{"formula": "amorphous In-Zn oxide (In:Zn = 5:1)", "case": "O atom (bonded to 3 In; 3.30 Å from the defect) at an O vacancy holding one H (charge -1; as H on metal; the missing O was bonded to 3 In; nearest metals In at 1.7 Å, In at 1.9 Å, In at 2.3 Å, Zn at 3.0 Å and In at 3.8 Å)", "xc": "HSE06 on r²SCAN geometries", "remark": "such values missed their lab check; a learned potential made the glass; it may ionize in a larger cell; metals trap two of the electrons, and in HSE06 such forms are almost never as stable as charge +1; the sign means little, as η is near 1", "¹⁷O NMR quadrupolar coupling parameter C_Q [MHz]": -4.98}
{"formula": "amorphous Ga-Zn oxide (Ga:Zn = 1:1)", "case": "O atom (bonded to 3 Ga; 2.66 Å from the defect) at an O vacancy (charge 0; the missing O was bonded to 2 Ga and 1 Zn; nearest metals Ga at 1.7 Å, Zn at 1.9 Å, Ga at 2.9 Å, Ga at 3.0 Å and Ga at 3.6 Å)", "xc": "HSE06 on r²SCAN geometries", "remark": "such values missed their lab check; a learned potential made the glass; includes a lasting rearrangement of the glass", "¹⁷O NMR quadrupolar coupling parameter C_Q [MHz]": 5.00}
{"formula": "low-density amorphous structure of InGaZnO4 at 5.53 grams per cubic centimetre", "case": "O atom (bonded to 2 In and 1 Ga; 3.67 Å from the defect) at interstitial H (charge -1; as H on metal; nearest metals Ga at 1.5 Å, Ga at 2.7 Å, Ga at 2.8 Å, Ga at 3.2 Å and Zn at 3.3 Å)", "xc": "LAK on r²SCAN geometries", "remark": "such values missed their lab check; a learned potential made the glass; usually not the lowest form at this charge; includes a lasting rearrangement of the glass", "¹⁷O NMR quadrupolar coupling parameter C_Q [MHz]": 3.64}
{"formula": "In-Ga-O in the amorphous phase (In:Ga at. ratio 1:1)", "case": "O atom (bonded to 1 In and 2 Ga at 1.86 to 2.05 Å), defect-free, quenched sample 5", "xc": "HSE06 on r²SCAN geometries", "remark": "such values missed their lab check; a learned potential made the glass", "¹⁷O NMR quadrupolar coupling parameter C_Q [MHz]": 4.28}
{"formula": "Ga-Zn-O in the amorphous phase (Ga:Zn at. ratio 5:1)", "case": "O atom (bonded to 3 Ga at 1.86 to 1.90 Å), defect-free, quenched sample 8", "xc": "HSE06 on r²SCAN geometries", "remark": "such values missed their lab check; a learned potential made the glass", "¹⁷O NMR quadrupolar coupling parameter C_Q [MHz]": 5.94}
{"formula": "amorphous mixed oxide of indium, gallium and zinc in the atomic proportions 1:4:1", "case": "O atom (bonded to 2 Ga and 1 Zn; 2.83 Å from the defect) at an O vacancy (charge 0; the missing O was bonded to 2 Ga and 1 Zn; nearest metals Ga at 1.5 Å, Ga at 1.6 Å, Zn at 2.2 Å, Zn at 3.6 Å and Zn at 3.6 Å)", "xc": "r2SCAN", "remark": "such values missed their lab check; a learned potential made the glass", "¹⁷O NMR quadrupolar coupling parameter C_Q [MHz]": 4.66, "EFG tensor asymmetry": 0.40}
{"formula": "amorphous Ga2O3", "case": "O atom (bonded to 4 Ga; 3.44 Å from the defect) at an O vacancy holding two H (charge 0; as two H on metals; the missing O was bonded to 3 Ga; nearest metals Ga at 1.9 Å, Ga at 2.2 Å, Ga at 2.6 Å, Ga at 2.7 Å and Ga at 2.9 Å)", "xc": "HSE06 on r²SCAN geometries", "remark": "such values missed their lab check; a learned potential made the glass", "¹⁷O NMR quadrupolar coupling parameter C_Q [MHz]": 2.54}
{"formula": "In-Ga-O in the amorphous phase (In:Ga at. ratio 2:1)", "case": "O atom (of a hydroxyl; neighbours In at 2.03 Å (which has 4 O), In at 2.17 Å (6 O); H at 0.969 Å; 0.97 Å from the defect) at interstitial H (charge +1; as a hydroxyl; nearest metals In at 2.4 Å, In at 2.4 Å, In at 3.0 Å, Ga at 3.1 Å and Ga at 3.1 Å)", "xc": "HSE06 on r²SCAN geometries", "remark": "such values missed their lab check; a learned potential made the glass", "¹⁷O NMR quadrupolar coupling parameter C_Q [MHz]": 8.06, "EFG tensor asymmetry": 0.57}
{"formula": "amorphous mixed oxide of indium, gallium and zinc in the atomic proportions 3:2:1", "case": "O atom (bonded to 2 In, 1 Ga and 1 Zn; 3.89 Å from the defect) at interstitial H (charge -1; as a hydroxyl; nearest metals Ga at 2.3 Å, Ga at 2.5 Å, In at 2.6 Å, In at 3.1 Å and In at 3.2 Å)", "xc": "HSE06 on r²SCAN geometries", "remark": "such values missed their lab check; a learned potential made the glass; metals trap two of the electrons, and in HSE06 such forms are almost never as stable as charge +1; includes a lasting rearrangement of the glass", "¹⁷O NMR quadrupolar coupling parameter C_Q [MHz]": -3.52}
{"formula": "Ga-Zn-O in the amorphous phase (Ga:Zn at. ratio 1:5)", "case": "O atom (bonded to 4 Zn; 2.90 Å from the defect) at interstitial H (charge -1; as a hydroxyl; nearest metals Zn at 2.4 Å, Zn at 2.5 Å, Zn at 2.6 Å, Zn at 2.6 Å and Zn at 2.8 Å)", "xc": "LAK on r²SCAN geometries", "remark": "such values missed their lab check; a learned potential made the glass; it may ionize in a larger cell; metals trap two of the electrons, and in HSE06 such forms are almost never as stable as charge +1; includes a lasting rearrangement of the glass", "¹⁷O NMR quadrupolar coupling parameter C_Q [MHz]": -1.38}
{"formula": "In-Zn-O in the amorphous phase (In:Zn at. ratio 1:5)", "case": "O atom (bonded to 3 Zn; to 1 In and 3 Zn without the defect; 2.67 Å from the defect) at interstitial H (charge +1; as a hydroxyl; nearest metals Zn at 2.4 Å, Zn at 2.4 Å, Zn at 2.5 Å, Zn at 2.6 Å and Zn at 2.7 Å)", "xc": "LAK on r²SCAN geometries", "remark": "such values missed their lab check; a learned potential made the glass; includes a lasting rearrangement of the glass", "¹⁷O NMR quadrupolar coupling parameter C_Q [MHz]": 4.08}
{"formula": "amorphous mixed oxide of indium, gallium and zinc in the atomic proportions 2:3:1", "case": "O atom (bonded to 1 In and 2 Ga; 3.97 Å from the defect) at interstitial H (charge +1; as a hydroxyl; nearest metals Ga at 2.5 Å, Zn at 2.6 Å, Zn at 2.8 Å, In at 2.9 Å and In at 2.9 Å)", "xc": "LAK on r²SCAN geometries", "remark": "such values missed their lab check; a learned potential made the glass", "¹⁷O NMR quadrupolar coupling parameter C_Q [MHz]": 4.71}